Simulation summary

diamond cubic Si (space group Fd-3m), Ge on Si's site next to interstitial Si, charge -1, spin 1/2, about Cs symmetry, nucleus: Si with 4 Si at 2.34 to 2.36 Å, 5.05 Å from the atom with the most spin, mean of 2 alike | PBEsol on HSE06 geometries (remark: probably depends on the cell's size; sensitive to the k-mesh; the isotropic part lacks core polarization) | ²⁹Si isotropic hyperfine coupling constant: -38.1 MHz | anisotropic ²⁹Si hyperfine constant b (A∥ = a + 2b): -0.32 MHz